DFT results

At the r2SCAN+rVV10 level, one NH3 molecule in Si40C44H60 model of a-SiC:H at 42 at% H (solute at rest in its lowest-energy site in one amorphous cell, centred 2.28 Å from the nearest atom of the solute-free host, minimum solute–host separation r(H–H) = 1.97 Å) (remark: the glass is a bond-switching model) shows a Bader charge of the molecule of -0.01 e, a longest bond length in the molecule of 1.024 Å, a largest displacement of an atom of the glass of 0.15 Å and a strain energy of the glass of 0.06 eV.

According to r2SCAN+rVV10, one Cl2 molecule in borophosphosilicate glass with three B and two P to 14 Si (modelled as Si28B6P4O75) (at one cell's lowest site, centred 2.94 Å from the nearest atom of the undisturbed glass, closest contact Cl to O 2.81 Å, at rest) (remark: the glass is a bond-switching model) has a Bader charge of the molecule of -0.02 e, a bond length in the molecule of 1.995 Å, a largest displacement of an atom of the glass of 0.15 Å and a strain energy of the glass of 0.06 eV.

At the r2SCAN+rVV10 level, one H2O molecule in Si44N62H26 model of a-SiN:H with 20% hydrogen content (at rest in the deepest energy well of a single cell, centered 2.04 Å from the closest atom of the undisturbed matrix, with a closest contact of 1.95 Å between O and H) (remark: the glass is a bond-switching model; for the intact gas, which may also react with the glass) shows a Bader charge of the molecule of -0.02 e, a longest bond length in the molecule of 0.979 Å, a largest displacement of an atom of the glass of 0.28 Å and a strain energy of the glass of 0.08 eV.

According to r2SCAN+rVV10, one CO2 molecule in organosilicate glass (SiCOH) with one methyl group to three Si (modelled as Si30C10O55H30) (at one cell's bottleneck, in a ring of 11 Si and 11 O atoms, centred 2.1 Å from the nearest atom of the undisturbed glass, closest contact O to H 2.34 Å, at the transition state) (remark: the glass is a bond-switching model) has a Bader charge of the molecule of -0.03 e, a longest bond length in the molecule of 1.170 Å, a largest displacement of an atom of the glass of 0.58 Å and a strain energy of the glass of 0.31 eV.

According to r2SCAN+rVV10, one H2 molecule in densified non-crystalline SiO2 (at the saddle point of the hop through one cell's limiting aperture, a ring window of 10 Si and 10 O atoms, centered 1.84 Å from the closest atom of the undeformed glass, nearest contact H–O 2.16 Å) (remark: the glass is a bond-switching model) has a Bader charge of the molecule of 0.00 e, a bond length in the molecule of 0.736 Å, a largest displacement of an atom of the glass of 0.41 Å and a strain energy of the glass of 0.28 eV.

At the r2SCAN+rVV10 level, one HF molecule in porous OSG low-k dielectric (SiCOH) with Si:CH3 = 3:2 (represented by Si27C18O45H54) (at rest in the deepest energy well of a single cell, centered 2.62 Å from the closest atom of the undisturbed matrix, with a closest contact of 1.66 Å between H and O) (remark: the glass is a bond-switching model) shows a Bader charge of the molecule of -0.05 e, a bond length in the molecule of 0.956 Å, a largest displacement of an atom of the glass of 0.23 Å and a strain energy of the glass of 0.06 eV.

At the r2SCAN+rVV10 level, one CO molecule in hydrogenated a-SiCN containing 39 atom % H (Si36N22C28H54 supercell) (at rest in the deepest energy well of a single cell, centered 2.22 Å from the closest atom of the undisturbed matrix, with a closest contact of 2.52 Å between O and H) (remark: the glass is a bond-switching model; for the intact gas, which may also react with the glass) shows a Bader charge of the molecule of -0.04 e, a bond length in the molecule of 1.139 Å, a largest displacement of an atom of the glass of 0.52 Å and a strain energy of the glass of 0.05 eV.

According to r2SCAN+rVV10, one H2O molecule in a-Si:H supercell of composition H12Si108 (hydrogen atomic fraction 10%) (solute at rest in its lowest-energy site in one amorphous cell, centred 2.54 Å from the nearest atom of the solute-free host, minimum solute–host separation r(H–H) = 1.83 Å) (remark: a learned potential made the glass; for the intact gas, which may also react with the glass) has a Bader charge of the molecule of -0.05 e, a longest bond length in the molecule of 0.983 Å, a largest displacement of an atom of the glass of 0.51 Å and a strain energy of the glass of 0.40 eV.

According to r2SCAN+rVV10, one NO molecule in FSG dielectric (SiOF) with [F] = 7 at.% (Si36F8O68) (at one cell's bottleneck, in a ring of 7 Si and 7 O atoms, centred 2.09 Å from the nearest atom of the undisturbed glass, closest contact O to O 2.61 Å, at the transition state) (remark: the glass is a bond-switching model; the search can miss sites where the gas takes an electron or reacts) has a Bader charge of the molecule of -0.03 e, a share of the free molecule's spin that stays on it of 0.97, a bond length in the molecule of 1.164 Å, a largest displacement of an atom of the glass of 0.57 Å and a strain energy of the glass of 0.28 eV.

At the r2SCAN+rVV10 level, one HCl molecule in P2O5-SiO2 glass with an atomic ratio Si:P of 8:1 (model composition Si32P4O74) (transition-state structure in a ring of 9 Si, 1 P and 10 O atoms at the bottleneck of a single cell, with a closest contact of 2.06 Å (H–O), centered 2.14 Å from the nearest atom in the unperturbed amorphous network) (remark: the glass is a bond-switching model; for the intact gas, which may also react with the glass; a lower path may be missing) shows a Bader charge of the molecule of 0.02 e, a bond length in the molecule of 1.283 Å, a largest displacement of an atom of the glass of 0.74 Å and a strain energy of the glass of 0.68 eV.

According to r2SCAN+rVV10, one CH4 molecule in organosilicate glass (SiCOH) with one methyl group to each Si (modelled as Si22C22O33H66) (at one cell's bottleneck, centred 1.88 Å from the nearest atom of the undisturbed glass, closest contact H to H 2.06 Å, at the transition state) (remark: the glass is a bond-switching model; what the saddle joins is unconfirmed; the top is approximate, as no saddle converged) has a Bader charge of the molecule of 0.00 e, a longest bond length in the molecule of 1.091 Å, a largest displacement of an atom of the glass of 1.66 Å and a strain energy of the glass of 0.41 eV.

At the r2SCAN+rVV10 level, one N2 molecule in a-Si4O5N2 (at rest in the deepest energy well of a single cell, centered 2.74 Å from the closest atom of the undisturbed matrix, with a closest contact of 2.71 Å between N and O) (remark: a learned potential made the glass) shows a Bader charge of the molecule of -0.01 e, a bond length in the molecule of 1.112 Å, a largest displacement of an atom of the glass of 0.11 Å and a strain energy of the glass of 0.04 eV.

According to r2SCAN+rVV10, one HCl molecule in hydrogenated amorphous carbon (a-C:H) with 36% H (modelled as C96H54) (at one cell's lowest site, centred 2.78 Å from the nearest atom of the undisturbed glass, closest contact H to C 2.22 Å, at rest) (remark: the glass is a bond-switching model; for the intact gas, which may also react with the glass) has a Bader charge of the molecule of -0.04 e, a bond length in the molecule of 1.309 Å, a largest displacement of an atom of the glass of 0.03 Å and a strain energy of the glass of 0.01 eV.

According to r2SCAN+rVV10, one N2 molecule in CH2-bridged OSG (SiCOH) with CH2 at 25% of the bridging sites (modeled as Si32C16O48H32) (migration saddle point at a single cell's bottleneck, within a ring of 8 Si, 2 C and 6 O, nearest atom of the unperturbed glass 1.65 Å from the center, N–H the shortest contact at 2.45 Å) (remark: the glass is a bond-switching model) has a Bader charge of the molecule of -0.02 e, a bond length in the molecule of 1.112 Å, a largest displacement of an atom of the glass of 1.33 Å and a strain energy of the glass of 0.43 eV.

At the r2SCAN+rVV10 level, one N2 molecule in amorphous SiOCN (hydrogen content 11 at.%, cell composition Si40O40N18C10H14) (at rest in the deepest energy well of a single cell, centered 2.93 Å from the closest atom of the undisturbed matrix, with a closest contact of 2.34 Å between N and H) (remark: the glass is a bond-switching model; for the intact gas, which may also react with the glass) shows a Bader charge of the molecule of -0.01 e, a bond length in the molecule of 1.112 Å, a largest displacement of an atom of the glass of 0.34 Å and a strain energy of the glass of 0.01 eV.

At the r2SCAN+rVV10 level, one N2 molecule in amorphous SiBCN with 8% H (modelled as Si28B24N54C8H10) (at one cell's lowest site, centred 2.71 Å from the nearest atom of the undisturbed glass, closest contact N to H 2.45 Å, at rest) (remark: the glass is a bond-switching model; for the intact gas, which may also react with the glass) shows a Bader charge of the molecule of -0.05 e, a bond length in the molecule of 1.114 Å, a largest displacement of an atom of the glass of 0.07 Å and a strain energy of the glass of 0.01 eV.

At the r2SCAN+rVV10 level, one CO molecule in amorphous Si-O-C network in which 9% of the atoms are C and none are H (model stoichiometry Si42C10O64) (at the saddle point of the hop through one cell's limiting aperture, a ring window of 9 Si and 9 O atoms, centered 2.43 Å from the closest atom of the undeformed glass, nearest contact C–O 2.55 Å) (remark: the glass is a bond-switching model; for the intact gas, which may also react with the glass) shows a Bader charge of the molecule of -0.01 e, a bond length in the molecule of 1.139 Å, a largest displacement of an atom of the glass of 0.19 Å and a strain energy of the glass of 0.11 eV.

At the r2SCAN+rVV10 level, one H2O molecule in a-Y2O3 (at rest in the deepest energy well of a single cell, centered 2.21 Å from the closest atom of the undisturbed matrix, with a closest contact of 1.43 Å between H and O) (remark: a learned potential made the glass; for the intact gas, which may also react with the glass) shows a Bader charge of the molecule of -0.11 e, a longest bond length in the molecule of 1.065 Å, a largest displacement of an atom of the glass of 0.34 Å and a strain energy of the glass of 0.65 eV.

At the r2SCAN+rVV10 level, one CH4 molecule in hydrogenated amorphous silicon carbonitride (SiCN:H) with 21% H (modelled as Si46N32C26H28) (at one cell's bottleneck, in a ring of 7 Si, 5 C and 2 N atoms, centred 1.33 Å from the nearest atom of the undisturbed glass, closest contact H to H 1.50 Å, at the transition state) (remark: the glass is a bond-switching model; bonds of the glass change; for the intact gas, which may also react with the glass) shows a Bader charge of the molecule of -0.05 e, a longest bond length in the molecule of 1.086 Å, a largest displacement of an atom of the glass of 1.61 Å, a strain energy of the glass of 2.94 eV and a strain energy that stays once the gas is removed of 1.86 eV.